DFT results

rhombohedral Hg4ZnS4Se (space group #160), at the lattice parameters of Cd4ZnS4Se
functional: r²SCAN
average nearest-neighbour interatomic distance: 2.484 angstrom
mean distance between the mercury site and the 4 closest atoms: 2.549 angstrom

tetragonal Pd5GaP (space group #123)
functional: PBEsol
formation enthalpy: -0.61 eV atom⁻¹

LaRuAsO (space group P4/nmm)
functional: r²SCAN
density of electronic states g(E) within roughly 0.2 eV on either side of the Fermi level: 0.253 states/eV per atom

orthorhombic Ti5VNiPd (space group #25), (100) plane strained biaxially by +3%
functional: r²SCAN
remark: without LO-TO splitting
highest-frequency Γ mode without LO–TO splitting: 316 cm-1